Computed values

Q: What does r2SCAN meta-GGA give for Au substituting for Al in α-Al2O3 [R-3c] (q = +2)?
A: The off-centre shift of gold relative to the lattice site is 0.07 Å.

Q: What does r2SCAN meta-GGA give for Pt substituting for Si in Ti5Si3 [P6_3/mcm] (chemical-potential range limited by precipitation of the pure elements or by vacancies forming spontaneously, without other compounds as competing phases) (remark: not checked against measurements; a lower electronic state may exist)?
A: The heat of solution of bulk platinum at the Ti-rich limit is -1.73 eV and the heat of solution of bulk platinum at the Si-rich limit is 0.45 eV.

Task: estimate the r2SCAN meta-GGA result for an O atom (bonded to 2 In and 1 Ga; 2.96 Å from the defect) at interstitial H (charge -1; as a hydroxyl; nearest metals Ga at 2.4 Å, Ga at 2.5 Å, Ga at 2.7 Å, In at 2.8 Å and Ga at 2.9 Å) in InGaZnO4 in the amorphous state (remark: not checked against measurements; a learned potential made the glass; it may ionize in a larger cell; metals trap two of the electrons, and in HSE06 such forms are almost never as stable as charge +1; without the cell's charged background, about 0.2 eV higher per unit of positive charge; with the core hole its sign may differ).
Answer: ΔEB(O 1s, initial state) with respect to the pristine-film O average 0.19 eV and initial-state ΔBE(O 1s) vs. the same atom without the defect 0.07 eV

Task: estimate the r²SCAN+rVV10 result for the tetragonal polymorph of HfO2 (P42/nmc) with 6.25% of its cation sites taken by Sc and 6.25% by Nb (stress-free, Hf28Sc2Nb2O64 SQS supercell, one configuration) (remark: the tetragonal cell is distorted, and is tetragonal only on average).
Answer: mass density 9.892 g/cm3

Q: What does GGA-PBEsol give for the crystal surface cut parallel to the (1 1 -2 14) plane of Ru [P6_3/mmc] (non-reconstructed, misoriented from the (0001) plane) (remark: not checked against measurements)?
A: The electron work function is 4.8 eV.

Q: What does rev-vdW-DF2 on r²SCAN+rVV10 geometries give for single Zn atom on free-standing monolayer 1H-MoSe2 with a V_MoSe3 vacancy complex (one Mo and three neighbouring Se, cut from the upper face) (remark: not checked against measurements; leaving the opening costs more)?
A: The through-layer migration barrier for an atom landing on the upper face, relative to its landing site is 0.21 eV and the energy barrier for penetration through the sheet from below, measured from the landing site is 0.09 eV.

Q: What does r2SCAN meta-GGA give for a Si dangling bond (backed by three O) with added H near the interface of SiO2 on Si(001) (model 4) (3.3 Å into the amorphous SiO2 from interface 1) (remark: one site in one model; shallow levels aren't counted; a lower structure may be missing)?
A: The stable charge q for EV ≤ EF ≤ EC of Si is 0.00 e.

Q: What does ωB97M-V//r²SCAN+rVV10 give for the reaction Al* + 3 F* + CH4(g) → Al vacancy + AlF2(CH3)(g) + HF(g) at a top Al atom (originally bonded to 5 F) on AlF3 (amorphous) (in-plane supercell area: 1.39 nm2) (remark: r2SCAN+rVV10 missed its lab check on which materials etch; one site of one small amorphous model)?
A: The overall reaction energy, normalised to the number of atoms removed is 5.89 eV.

Q: What does HISS give for Os substituting for Ga in wurtzite GaN (total spin moment of 2 μB in the +3 charge state and 1 μB in the +2 charge state) (remark: such barriers missed their lab check, and real ones can be far lower)?
A: The classical h⁺ capture barrier (CCD curve crossing, q_initial = +2) is 0.00 eV and the Marcus activation energy for hole capture by the defect in charge state +2 is 0.00 eV.

Task: estimate the PBEsol + Kubo-Greenwood result for randomly placed Al vacancies in Ru2Al3 [I4/mmm] (12.0 per 100 lattice sites, or 20% of the Al sites, atoms at rest, averaged over directions) (remark: not checked against measurements; the lattice partly rebuilt itself on relaxing; a cell changed shape, which a film might not allow; not fully relaxed).
Answer: residual electrical resistivity 186 μΩ-cm and ratio of residual resistivity ρ0 to defect content 16 μΩ cm per % of sites

Q: What does r²SCAN+rVV10 give for wurtzite Ga0.75Sc0.25N containing 16.7 at.% lanthanum relative to total cations (stress-free, Ga28Sc12La8N48 SQS supercell, one configuration)?
A: The CN_eff(N) is 3.5 and the mean bond distance of N to its bonded neighbours is 2.021 Å.

Q: What does r2SCAN meta-GGA give for the F-for-O substitution in amorphous In-Zn oxide with 1 In to every 2 Zn (O site originally coordinated by two Zn at 1.95 and 2.03 Å and two In at 2.12 and 2.51 Å) (remark: a learned potential made the glass; not checked against measurements; one site in one model; in a larger cell the conduction band may take its electrons)?
A: The (+/−) defect level below the bottom of the conduction band is -1.15 eV.

Task: estimate the RPBE + a wind-force scattering model result for the jump of one solute V atom into a neighboring Ta vacancy in Ta [Im-3m] (2.86 Å jump with fractional vector 0.5, 0.5, 0.5) (remark: the same calculation in r2SCAN missed its lab check; not relaxed in its magnetic state; its sign is often wrong in transition metals).
Answer: electromigration wind-force coefficient K, Z*_wind × ρ, with j parallel to the jump vector (negative = force in the direction of electron flow) 115 μΩ-cm

Task: estimate the transition-state theory on r²SCAN+rVV10 result for the reaction Ru(tmm)(CO)3 → Ru(tmm)(CO)2* + CO* (Ru(tmm)(CO)3 = tricarbonyl(trimethylenemethane)ruthenium) at a full inhibitor layer of aniline (bound by aniline → C6H6N* + ½ H2; 5.4 per nm²) on clean copper (111) surface (1.48 nm² periodic slab, gas held at 10 Pa) (remark: not checked against measurements; a higher saddle may lie on the way; a surface atom is drawn up, over an unknown barrier; an unconfirmed saddle; with estimated vibrations).
Answer: activation energy for reaction out of the adsorbed state from the Arrhenius equation at 250 °C 2.33 eV, log10 of the forward prefactor in s⁻¹ at 250 °C, with the adsorbed state as the initial state 13.0, log10 k_fwd (k_fwd in s⁻¹, adsorbed reactant) at 250 °C -9.4, log10 kr (reverse reaction, kr in s⁻¹) at 250 °C 10.8 and log₁₀ of the forward reaction rate per surface site (s⁻¹) at 250 °C, back reaction ignored -20.3

Task: estimate the r²SCAN+rVV10 result for the band of the symmetric C-H stretch of CH2 bonded to C and N (the lower in wavenumber of 2 such; one mode per cell) at the reacting site after the step Hf(NEtMe)4 → Hf(NEtMe)3* + NEtMe* on bare α-quartz SiO2(0001), closed by siloxane bridges (slab model with a cell area of 1.4 nm²) (remark: such values missed their lab check in r2SCAN+rVV10; the product may have lower forms).
Answer: harmonic frequency ω 2938 1/cm, anharmonicity-corrected wavenumber (Morse model) 2803 1/cm and harmonic frequency ω of the deuterated analog (D for H) 2139 1/cm

Q: What does r²SCAN on r²SCAN+rVV10 geometries give for a surface Si atom (bonded to 4 N; 1.6 Å below the surface's top heavy atom; one of 9 alike) of β-Si3N4(0001) with 6.0 Si-H and 6.0 NH per nm²?
A: The Bader effective charge of silicon in the ground state is 3.09 e and the final-state partial charge on Si from Bader analysis, including the charge of the core hole is 3.08 e.

Task: estimate the HSE06 on r²SCAN geometries result for an O atom (neighbours Ga at 1.89 Å (which has 4 O), Ga at 1.95 Å (4 O), Ga at 2.00 Å (5 O); 2.4 Å from the defect) at an O vacancy holding two H (charge +1; as H2; the missing O was bonded to 3 Ga; nearest metals Ga at 1.8 Å, Ga at 2.2 Å, Ga at 2.3 Å, Ga at 3.3 Å and In at 3.4 Å) in amorphous In-Ga oxide (In:Ga = 1:1) (remark: not checked against measurements; a learned potential made the glass; it may ionize in a larger cell; this form is never the stable one in HSE06).
Answer: ¹⁷O isotropic hfcc -53.7 MHz, smallest-magnitude ¹⁷O A-tensor principal component -47.9 MHz, ¹⁷O hyperfine principal value (intermediate in magnitude) -48.0 MHz and ¹⁷O hyperfine coupling Azz (largest-magnitude principal value) -65.2 MHz

Task: estimate the rev-vdW-DF2 result for the reaction Ir(acac)3* + O* → Ir(acac)2* + CH3C(O)2CHC(CH3)O* on Ir(211) (acac: acetylacetonate) (remark: this method missed its lab check; the path may rise further; only an estimate, as no saddle converged; further bonds break past the saddle).
Answer: activation barrier from reactants adsorbed at infinite separation 2.28 eV

Task: estimate the r2SCAN meta-GGA result for a Ga atom (bonded to 4 O; to 5 O without the defect; 1.85 Å from the defect) at an O vacancy (charge 0; the missing O was bonded to 1 In and 2 Ga; nearest metals Ga at 1.6 Å, Ga at 1.8 Å, In at 2.2 Å, Ga at 3.2 Å and Ga at 3.5 Å) in amorphous ternary oxide containing indium and gallium in a mole ratio of 1 to 2 (remark: such values missed their lab check; a learned potential made the glass).
Answer: C_Q (e²qQ/h) of ⁷¹Ga 25.5 MHz and EFG tensor asymmetry 0.62

Q: What does DFT-LDA give for HfO2 (Pca2₁) doped with Sn at 6.25% of the cation sublattice (fully relaxed, one Hf30Sn2O64 SQS, lowest unconstrained polarization switching pathway found for 32 f.u.) (remark: not checked against measurements)?
A: The transition-state energy for polarization switching, relative to the initial polar state is 59.1 meV per formula unit.

Task: estimate the binary-encounter-Bethe (BEB) theory on Hartree-Fock orbitals with an ωB97M-V threshold result for gaseous SiH3(CH2tBu) (name: (neopentyl)silane) (remark: not checked against measurements).
Answer: total EI cross section (100 eV) 16.7 Å², total EI cross section (200 eV) 13.0 Å², total EI cross section (500 eV) 7.53 Å² and total EI cross section (1000 eV) 4.53 Å²

Task: estimate the CCSD(T)//ωB97X-D3(BJ) result for the gas-phase dissociation InMe(tBu) → In(tBu) + CH3 (remark: not checked against measurements).
Answer: dissociation energy at 0 K 1.13 eV

Task: estimate the r2SCAN meta-GGA result for an O atom (bonded to 1 In and 3 Zn; 3.78 Å from the defect) at an O vacancy (charge 0; the missing O was bonded to 2 In and 1 Ga; nearest metals In at 1.7 Å, In at 2.3 Å, Ga at 2.4 Å, Ga at 3.1 Å and Zn at 3.5 Å) in a-In–Ga–Zn–O with cation ratio In:Ga:Zn = 3:1:2 (remark: such values missed their lab check; a learned potential made the glass; it may ionize in a larger cell).
Answer: C_Q(¹⁷O) 3.03 MHz and EFG tensor asymmetry 0.42

Q: What does ωB97M-V without VV10//ωB97X-D3(BJ) give for gaseous OsOF3 (name: trifluorooxoosmium) (remark: not checked against measurements)?
A: The isotropic static electronic polarizability is 6.39 Å^3.